| Formula | Case | Functional | Remark | Shortest interfacial Co–Si bond, adsorbate Co to surface Si [Å] | Shortest Co_ads–Co_surf distance [Å] |
|---|---|---|---|---|---|
| Co* on Si-terminated CoSi2(111) with O preadsorbed at a coverage of 8.1 nm⁻² | 1.12 nm² of surface per periodic cell | rev-vdW-DF2 | the surface itself rearranges; the layer rearranges into a lower form than its reference; the layer has a lower arrangement that the search missed; the search may have missed a lower arrangement of the layer; may include a further rebuilding of the surface | 2.11 | 2.70 |